## (111) face of bare nickel, ordered monolayer of the amine C6H7N (R-NH2 → RNH2*, R = phenyl), 3.21 molecules per nm², 1 per cell
rev-vdW-DF2 results
remark: this kind of calculation missed its lab check; such changes were mostly too negative
ΔΦ: -2.00 eV

## the reaction Cu(CH3N(CH3)CH2C(CH3)O)(dmap)* → Cu(dmap)* + CH3N(CH3)CH2C(CH3)O* on Al/Cu-terminated η2-CuAl(001) (axes b < c < a), dmap: 1-dimethylamino-2-propoxide
rev-vdW-DF2 results
remark: this method missed its lab check; the saddle has no imaginary mode on a rigid slab
Ea from the adsorbed reactant: 0.81 eV

## a-In-Ga-O (cation ratio In:Ga = 1:5), Ga atom (bonded to 4 O; 3.42 Å from the defect) at interstitial H (charge +1; as a hydroxyl; nearest metals Ga at 2.5 Å, Ga at 2.6 Å, In at 2.8 Å, Ga at 2.8 Å and In at 2.9 Å)
HSE06 on r2SCAN geometries results
remark: such values missed their lab check; a learned potential made the glass
NQCC C_Q for Ga-71: -12.2 MHz

## bare β-Si₃N₄ (0001) surface, surface Si atom (bonded to 3 N, and to N of the adsorbate; 0.4 Å below the adsorbate-free surface's top heavy atom) beside intact adsorbed NF3, coverage 0.67 per nm²
HSE06 ΔSCF on r2SCAN+rVV10 geometries results
remark: its lab check passed, but had no case like this; the surface is metastable, as it has a lower form; at best metastable, as a reacted form is lower
binding energy Eb of the silicon 2p3/2 level with respect to the vacuum level of the surface without adsorbates (calibrated to one measured line): 107.52 eV
Si 2p3/2 core-level shift with respect to the substrate line: 0.71 eV

## ordered Hf₀.₅Zr₀.₅O₂ in Pc, yttrium-yttrium pair (Y_Hf–Y_Zr), polar orthorhombic phase, Hf and Zr in alternate (001) planes, charge 0, atom: Y with 7 O at 2.17 to 2.38 Å, part of the defect
r²SCAN results
ground-state q_Bader(Y): 2.24 e

## homogeneous gas-phase protolytic reaction between Al(CH₃)₂Cl and HBr producing Al(CH₃)BrCl and CH₄
ωB97M-V//ωB97X-D3(BJ) results
transmission coefficient κ (Eckart tunneling, highest TS, 100 °C): 1.3
transmission coefficient κ (Eckart tunneling, highest TS, 200 °C): 1.2
transmission coefficient κ (Eckart tunneling, highest TS, 300 °C): 1.1
transmission coefficient κ (Eckart tunneling, highest TS, 400 °C): 1.1

## CH₃N(CH₂)CH₂CH₂N* → CH₂N(CH₂)CH₂CH₂N* + H* on Co/Si-terminated CoSi₂(110)
rev-vdW-DF2 results
d(C–H) at the transition state for the bond being cleaved: 1.55 angstrom
ν_imag of the transition state (magnitude, slab frozen): 962 cm-1
transition-state net Bader charge of the adsorbate: -2.40 e
zero-point energy contribution to the forward activation barrier: -0.17 eV

## zinc blende GaAs, bismuth-on-gallium substitution, charge +2, atom: Ga with 4 As at 2.44 to 2.48 Å, 4.1 Å from the defect
HSE06 ΔSCF on r2SCAN geometries results
remark: such values missed their lab check, which had only other elements; one k-point can split like atoms by about 0.3 eV
Ga 2p BE shift vs. pristine crystal: 0.52 eV

## cubic La2O3 in Ia-3, Pt on La's site, on the 24d site with 6 O neighbours at a mean 2.45 Å
r2SCAN with HSE06 band edges results
remark: spin-orbit coupling matters here, and is left out; less sure for a partly filled d or f shell; r2SCAN misplaces the host's 4f levels; the host's gap may be too narrow
triple donor level (+3/+2) above Ev: 0.81 eV
triple donor level (+3/+2) below Ec: 4.11 eV
double donor level (+2/+1) above Ev: 1.45 eV
double donor level (+2/+1) below Ec: 3.48 eV
transition level (-1/-3) above Ev: 2.92 eV
transition level (-1/-3) below Ec: 2.00 eV

## aqueous-phase Si–Cl cleavage through HF attack on a Si(SiH₃)₃–Cl cluster representing silicon after halogen etching, no further explicit waters, etchant at 1 mol/L, direct path with no adduct
LC-ωPBE-D3(BJ)/SMD//B3LYP-D4 results
remark: this method missed its lab check; the change with temperature is unreliable
per-bond log10 TST rate (rate in s⁻¹) for 1 M etchant at T = 80 °C: -12.7

## bare Mo(110), band of the symmetric Mo-C stretch of CH bonded to two C and two Mo (mixed with the Mo-C stretch of CH bonded to two C and Mo; skeletal bend at CH bonded to two C and two Mo; one mode per cell) at the reacting site before the step C5H5* → C5H4* + H* (earlier: Cp is adsorbed alone), 1.1 nm² cell
rev-vdW-DF2 results
average length of the stretching bonds: 2.370 angstrom

## SiO₂(101) (α-cristobalite, 4.9 single silanols/nm²), band of the antisymmetric Si-C stretch of CH3 bonded to Si (mixed with the rock of CH3 bonded to Si; 2 modes per cell) at the reacting site before the step O-SiMe3* + AlCl3 → O-AlCl2* + SiMe3Cl (earlier: SiMe3(NMe2) binds at O-H and loses NMe2 as HNMe2), 1.6 nm² cell
PBEsol results
remark: not checked against measurements; less sure, as it couples to atoms that were held
infrared intensity per cell for polarization perpendicular to the surface: 0.2 km/mol

## an O vacancy with 2 N in place of 2 O beside it near the interface of orthorhombic Hf0.5Zr0.5O2(100) on amorphous SiO2, 0.7 Å into the orthorhombic Hf0.5Zr0.5O2 from interface 1
HSE06 results
remark: one site in one model
M_tot (spin) for charge state 0: 0.00 μ_B

## product complex of the gas-phase ligand exchange Cu(dmap)2 + Al(CH3)2Cl → Cu(dmap)Cl + Al(dmap)(CH3)2, doublet; dmap: 1-dimethylamino-2-propoxide
ωB97M-V//ωB97X-D3(BJ) results
remark: not checked against measurements
relative enthalpy ΔH at 298 K (isolated reactants taken as zero): -241.6 kJ/mol

## amorphous In-Zn oxide (In:Zn = 1:3), O atom (bonded to 1 In and 3 Zn at 1.93 to 2.25 Å), defect-free, quenched sample 7
LAK on r2SCAN geometries results
remark: such values missed their lab check; a learned potential made the glass
¹⁷O quadrupolar coupling constant C_Q: 0.59 MHz

## (100) face of bare copper, ordered monolayer of the sulfonic acid C6H6O3S (R-SO3H → RSO3* + ½ H2, R = phenyl), 4.51 molecules per nm², 2 per cell
optB88-vdW on rev-vdW-DF2 geometries results
remark: this kind of calculation missed its lab check; such changes were mostly too negative; noisy by about 0.05 eV
ΔΦ: -1.98 eV